| Crystal | Space group | Case | Theory | Remark | Result |
|---|---|---|---|---|---|
| Pd3Cu | Pmm2 | - | EAM (force field) | - | lowest ω_opt(Γ) (< 0 if imaginary) 85.10 cm-1 |
| trigonal Hf2ZrSe2Te4 | P3m1, trigonal | - | r²SCAN+D3(BJ) | - | lowest ω_opt(Γ) (< 0 if imaginary) 16.92 cm-1 |
| rhombohedral LuFClI | R3m, rhombohedral | - | HSE06+D3(BJ) | - | lowest ω_opt(Γ) (< 0 if imaginary) 82.69 cm-1 |
| monoclinic Cd3Sn3Se2Te4 | C2/m, monoclinic | keeping the Pb3Sn3Se2Te4 lattice | PET-MAD-S 1.6 (machine-learned potential) | - | lowest ω_opt(Γ) (< 0 if imaginary) -84.15 cm-1 |
| HfTiGe4 | Amm2 | +1.2% biaxial strain in the (001) plane | PET-OMat-S (machine-learned potential) | - | lowest ω_opt(Γ) (< 0 if imaginary) 84.69 cm-1 |
| wolframite NiWO4 | - | +0.75% equibiaxial strain in (010) | PBEsol | not the ground state | lowest ω_opt(Γ) (< 0 if imaginary) 96.31 cm-1 |
| CaH2CdO2Cl2 | P3m1 | - | r2SCAN | - | lowest ω_opt(Γ) (< 0 if imaginary) 50.54 cm-1; ⟨ε∞⟩ 3.069; isotropically averaged refractive index n(λ → ∞) 1.752; linear birefringence (e-ray index minus o-ray index) -0.044 |
| cubic manganese cobalt telluride (MnCoTe) | F-43m, cubic | under uniaxial strain of +3% in the [111] direction, other dimensions fixed | PBEsol | - | lowest ω_opt(Γ) (< 0 if imaginary) 171.3 cm-1 |